{"formula": "HfAu", "sg": "P4/nmm", "case": "(110) surface", "xc": "PBEsol", "surface energy [J/m²]": 1.69}
{"formula": "CsSrP", "sg": "#129", "xc": "HSE06", "density-of-states mass of the holes in HSE06 [mₑ]": 2.18, "complexity factor of the holes in HSE06": 2.8, "hole mass in HSE06, in the lightest direction [mₑ]": 0.57, "hole mass in HSE06, in the heaviest direction [mₑ]": 2.02, "least vertical distance from the holes' band to the next, near its edge, in HSE06 [eV]": 0.00, "assured complexity factor of the holes in HSE06": 2.8}
{"formula": "Ag2CdGeO4", "sg": "#82", "xc": "HSE06", "computed band gap [eV]": 0.84}
{"formula": "CuAlSeS", "sg": "#24", "case": "(101) facet", "xc": "r2SCAN", "surface energy [J/m²]": 0.51}